Calculated properties

- SrInP (P3m1), Zn substituting for In, 1 in 9: rVV10 (remark: doubtful: it includes the strain energy of another functional's geometry) substitutional energy 0.46 eV
- ScVSb (Pnma): MACE-MPA-0 (machine-learned potential) atomic volume 19.6 Å³/atom
- VW<sub>2</sub>CN<sub>2</sub> (P-6m2), neutral vanadium vacancy (Vac<sub>V</sub>), 24 atoms/cell: BLYP density of electronic states g(E) within roughly 0.4 eV on either side of the Fermi level 0.351 states/eV per atom
- LaScGa<sub>2</sub> (Fm-3m): PBEsol softest optical mode frequency at q = 0 (negative if unstable) 146.3 cm⁻¹